PBEsol run on Ti3Ru2Ga3 (P-62m, hexagonal) finished: N(E) within ~0.2 eV of EF = 0.701 states/eV per atom
PBEsol+DMFT run on RuBi2O6 (C2/m, monoclinic), -0.8% biaxial strain in the (100) plane finished: largest long-lived d-shell local moment in the paramagnetic state = 0.251 Bohr magnetons, largest instantaneous d-shell magnetic moment = 1.677 Bohr magnetons, quasiparticle mass enhancement 1/Z = 1.202
vdW-DF2 run on KNbO3 (Amm2, orthorhombic) (remark: doubtful) finished: hole effective mass mh* harmonically averaged over directions = 1.721 m0
PET-OMAD-S (machine-learned potential) run on Na4Tl4As3P (P1, triclinic) finished: bulk modulus K = 25 GPa
rVV10 run on C26H10F4S4 (P2_1/c, monoclinic) finished: hole effective mass mh* harmonically averaged over directions = 4.442 m0
r2SCAN run on Ba3Te2O9 (R-3m, rhombohedral) finished: polycrystalline shear modulus in the Voigt-Reuss-Hill approximation = 58.66 GPa, VRH-averaged elastic modulus E = 147.6 GPa, elastic constant C11 = 207.9 GPa, elastic constant C12 = 63.01 GPa, elastic constant C13 = 56.08 GPa
PBEsol run on In3Ga4P4As3 (R3m) finished: formation energy per atom = -0.26 eV/atom
r2SCAN run on SbAs3S4Te2 (Cm, monoclinic), on the lattice of SbGa3S4Te2 finished: hole effective mass mh* harmonically averaged over directions = 0.799 m0
r2SCAN run on Hf6NiGa2 (P-62m, hexagonal) finished: mean atomic volume = 19.1 Å³/atom
PBEsol run on LiZn2AlSe4 (I-4, tetragonal) finished: lowest zone-center optical phonon frequency (negative if imaginary) = 70.48 cm^-1, ⟨ε∞⟩ = 6.193, zero-frequency electronic refractive index (directional average) = 2.489
EAM (force field) run on Pt3AgCu4 (Pmm2, orthorhombic), -2% uniaxial strain along [010] finished: mean atomic volume = 13.2 Å³/atom
PBEsol run on Ag2ZnGa2S5 (Cm, monoclinic), -1.5% biaxial strain in the (001) plane, other dimensions held finished: hole effective mass mh* harmonically averaged over directions = 0.710 m0, strain energy Es = 5.004 meV per atom, ⟨σ∥⟩ (tension positive) = -2.498 GPa
GFN1-xTB (tight binding) run on InB3N4 (Amm2, orthorhombic) (remark: doubtful: it relaxed to a cell whose proportions differ from the given one's by over 8%) finished: lowest zone-center optical phonon frequency (negative if imaginary) = 50.02 cm^-1
PBEsol run on Sc2ZrNiCu2Ga3 (Amm2) finished: mean atomic volume = 15.6 Å³/atom
HISS run on Mn4FePtNi4 (P4mm), +1.6% biaxial strain in the (001) plane finished: net magnetization = 2.36 μB/atom
PBE0 run on Cs3Rb2CuBiSb (R3m), at 4 GPa finished: calculated lowest direct bandgap = 2.603 eV
PBEsol run on Cd2Nb2O7 (C2/m, monoclinic) finished: electron band mass = 1.34 m0
AM05 run on WPtNi6 (P4/mmm, tetragonal) finished: N(E) within ~0.2 eV of EF = 0.779 states/eV per atom
r2SCAN run on Lu2Al3P3S3 (Pmm2, orthorhombic) finished: hole effective mass mh* harmonically averaged over directions = 1.302 m0
HSE06 run on Na2SnMoN4 (I-4, tetragonal) finished: elastic constant C33 = 94.14 GPa, elastic constant C44 = 50.87 GPa, isotropic Poisson ratio (VRH) = 0.284, longitudinal sound speed in the polycrystalline material = 5.357 km s⁻¹, shear sound speed (polycrystalline) = 2.944 km s⁻¹, Debye temperature derived from elastic moduli = 392.2 K
RPA@r2SCAN run on TaCr2C (Cmmm, orthorhombic) (remark: doubtful: it includes the strain energy of another functional's geometry) finished: formation energy per atom = -0.16 eV/atom
optB88-vdW run on SrCa4Ag5 (P4/mmm, tetragonal), -1% biaxial strain in the (001) plane finished: N(E) within ~0.2 eV of EF = 0.710 states/eV per atom
PBEsol run on Ru7IrNi2 (P3m1, trigonal) finished: formation energy per atom = 0.05 eV/atom
HSE06 run on Zr2VNiGe2 (P-4m2, tetragonal) finished: net magnetization = 0.38 μB/atom